Computed values

compound & case & functional & remark & ¹¹⁵In nuclear quadrupole coupling constant (C_Q) [MHz] \\
\hline
underdense amorphous InGaZnO$_4$ of density 4.75 g/cm³ & In atom (bonded to 5 O; 3.06 Å from the defect) at interstitial H (charge -1; as H on metal; nearest metals In at 1.8 Å, Ga at 2.8 Å, In at 3.1 Å, In at 3.1 Å and Zn at 3.2 Å) & HSE06 on r2SCAN geometries & such values missed their lab check, which had only other elements; a learned potential made the glass; usually not the lowest form at this charge & -285 \\